{"formula": "L12 Cu₃Pd", "xc": "HSEsol", "remark": "without LO-TO splitting", "ω_max(Γ) [1/cm]": 242}
{"formula": "MgCaS₂", "sg": "R3̄m, No. 166", "xc": "PBEsol on HSE06 bands+SOC", "electron mobility averaged over all directions at room temperature [cm²/(V s)]": 76.40, "basal-plane electron mobility at room temperature [cm²/(V s)]": 76.80, "electron mobility parallel to c at room temperature [cm²/(V s)]": 75.60, "hole mobility at room temperature averaged over x, y and z [cm²/(V s)]": 36.08, "basal-plane hole mobility at room temperature [cm²/(V s)]": 22.79, "mobility of holes in the c direction at room temperature [cm²/(V s)]": 62.66}
{"formula": "AlB₂N₂P", "sg": "P3m1, No. 156", "xc": "HSE06+D3(BJ)", "elastic constant C33 [GPa]": 48.10, "elastic constant C44 [GPa]": 3.43, "νH": 0.268}
{"formula": "BaSiF6", "sg": "Fm-3m", "case": "+1.5% biaxial strain in the (001) plane", "xc": "HISS", "computed smallest direct gap [eV]": 9.990}
{"formula": "Cu₂TeBr₆", "sg": "R3̄, No. 148", "case": "[11̄00] axis strained uniaxially by -1.2%", "xc": "rev-vdW-DF2", "strain energy per atom [meV atom⁻¹]": 0.476, "σ (uniaxial, tension positive) [GPa]": -0.419}
{"formula": "Ag₂BaO₂", "sg": "I4₁/amd, No. 141", "xc": "MACE-MPA-0 (machine-learned potential)", "formation energy per atom [eV/atom]": -1.23}
{"formula": "Ga₂In₂STeSe₂", "sg": "Pm, No. 6", "xc": "rVV10", "K0 [GPa]": 26}
{"formula": "Sn₂Pb₂TeS₂Se", "sg": "Cm, No. 8", "xc": "HSE06", "alloy formation enthalpy from the Cm parent compounds Pb₂Sn₂S₃Se and Pb₂Sn₂Te₃Se [meV atom⁻¹]": 13.75}